Q: What does ωB97M-V//ωB97X-D3(BJ) give for the gas-phase association complex of HfI₄ and Si(OH)₂(OSiH₃)₂ preceding formation of Hf(OSi(OH)(OSiH₃)₂)I3 with loss of HI (singlet; second reactant: a molecular model of a geminal silanol; surface modeled: silica) (remark: not checked against measurements)?
A: The ΔH_298 with respect to the isolated reactants is -94.5 kJ/mol.

Q: What does LAK give for Zr2Ag in I4/mmm (r2SCAN structure)?
A: The Sharvin conductance per unit area through the (001) plane is 0.412 ×10¹⁵ S/m², the Sharvin conductance per unit area through the (100) plane is 0.417 ×10¹⁵ S/m², the Sharvin conductance per unit area through the (110) plane is 0.397 ×10¹⁵ S/m², the Sharvin conductance per unit area through the (101) plane is 0.414 ×10¹⁵ S/m² and the Sharvin conductance per unit area through the (111) plane is 0.402 ×10¹⁵ S/m².

Task: estimate the r²SCAN+rVV10 result for the reaction Si-N + CH3OH → Si-OCH3 + H-N of one molecule with one Si-N bond in hydrogenated amorphous silicon carbonitride (SiCN:H) with 39% H (modelled as Si36N22C28H54) (at one 1.76 Å bond picked as typical, with the attacked Si bonded to 4 N, and the leaving N to 1 H and 2 Si at angles of 112° and 113° to the bond, at the transition state) (remark: the glass is a bond-switching model; the highest of 2 saddles).
Answer: imaginary frequency (rest of the glass fixed) 11 1/cm, distance between the attacked Si and the leaving N 2.55 angstrom, distance of the molecule's oxygen atom from the attacked silicon atom 1.71 angstrom, separation of the migrating hydrogen from the molecule-derived oxygen 2.42 angstrom and interatomic distance between the departing N and the migrating H 1.01 angstrom

Task: estimate the ωB97M-V//ωB97X-D3(BJ) result for ion-pair production in the gas phase (e + BrCN → Br⁺ + CN⁻ + e) (parent molecule: cyanogen bromide) (remark: not checked against measurements).
Answer: thermochemical threshold Eth(0 K) 11.47 eV

Task: estimate the optB88-vdW//rev-vdW-DF2 result for the reaction Ti(HN(CH3)2)(N(CH3)2)2(NH2)(Cp)* → Ti(N(CH3)2)2(NH2)(Cp)* + HN(CH3)2* on N/Ti-terminated TiN(100) (remark: the same calculation in rev-vdW-DF2 missed its lab check).
Answer: reaction barrier measured from the adsorbed reactant 0.02 eV

Q: What does ωB97M-V//ωB97X-D3(BJ) give for the gas-phase dissociation TeH(iPr)⁺ → Te(iPr)⁺ + H (remark: not checked against measurements)?
A: The energy of dissociation at 0 K is 2.71 eV.

Task: estimate the r²SCAN+rVV10 result for ZrCp(NMe2)3 adsorbed on bare Ru(0001) (molecularly adsorbed at 0.99 per nm²).
Answer: shortest adsorbate–surface N–Ru distance 2.19 angstrom, maximum change in Zr–N bond length upon adsorption 0.137 angstrom, maximum change in Zr–C bond length upon adsorption 0.126 angstrom and maximum change in C–H bond length upon adsorption 0.026 angstrom

Task: estimate the HSE result for an adatom of Pt on free-standing monolayer phosphorene (remark: such sites, shapes and spins missed their lab check).
Answer: μ_spin, net, at charge 0 0.0 μ_B, separation between the Pt atom and its closest neighbour, P, for q = 0 2.20 angstrom, Pt height above the top atomic layer in charge state 0 1.12 angstrom, Bader charge of the Pt atom in charge state 0 -0.33 e, μ_spin, net, at charge -1 1 μ_B and separation between the Pt atom and its closest neighbour, P, for q = -1 2.28 angstrom

Q: What does r²SCAN + Landauer transport give for the hcp Ru(0001) / 7.2 F atoms per nm² / CsCl-type RuAl(110) junction (listed bottom to top, 15:8 surface-cell match, strain ≤ 2%, close-packed rows parallel) (remark: this method missed its lab check on sharp joins of pure metals; an idealized interface; a lower structure may exist)?
A: The spin-up resistance-area product is 3.93 fΩ m² and the spin-down areal resistance is 3.86 fΩ m².

Task: estimate the r²SCAN with HSE06 band edges result for interstitial Ag in monoclinic ZrO2 in P21/c (with the pure elements as reservoirs) (remark: a lower state may be missing; not checked against measurements).
Answer: formation energy (EF = Eg/2) 3.88 eV and favored charge state for the Fermi level at the gap center 1 e

Task: estimate the B2GP-PLYP-D3(BJ)//ωB97X-D3(BJ) result for the gas-phase dissociative ionization e⁻ + C6H6 → Ph + H⁺ + 2 e⁻ (parent molecule: benzene) (remark: this method's mean absolute error is over its lab check's limit).
Answer: thermochemical threshold Eth(0 K) 18.35 eV

Task: estimate the B3LYP-D4/C-PCM result for the intermediate in the aqueous cleavage of the Ge-H bond of GeH(SiH3)F-H (a cluster model of SiGe) by HF2⁻ (3 further explicit waters, etchant at 1 mol/L, associative path; at this point: adduct).
Answer: Ge–H(leaving group) distance 1.534 angstrom